Q: What does DFT (r2SCAN) give for Au3Co3Fe (Cm) (uniaxial strain ε = -1.5% along [100])?
A: The net magnetization is 1.3 μ_B/atom.

Task: estimate the DFT (r2SCAN) result for Fe2NbSi (Fm-3m).
Answer: formation energy from the elements -0.2 eV/atom